Calculated properties

Compound  Space group  System  Functional  Principal EFG component Vzz at As [10²¹ V/m²]  As quadrupolar asymmetry parameter ηQ  Arsenic-75 nuclear quadrupole coupling [MHz]  Nuclear quadrupole resonance frequency of arsenic-75 [MHz]
Nb8AsSe  P21/m, #11  element: As  r²SCAN  3.73  0.06  28.0  14.0